DFT results

formula & case & theory & remark & (0/2-) level's depth below the conduction band minimum [eV] \\
\hline
oxygen interstitial (O_i) in a-In-Ga-Zn-O with In:Ga:Zn = 1:3:2 & at a site where it rests at charge 0 as a peroxide ion, with O bonded to Zn at 2.06 Å, In at 2.16 Å, Zn at 2.17 Å, and O bonded to Zn at 1.94 Å, Zn at 1.99 Å & HSE06 (relaxed in HSE06) & a learned potential made the glass; not checked against measurements, and a related check on crystals missed; the RPA puts such levels lower in energy; one site in one model & 1.31 \\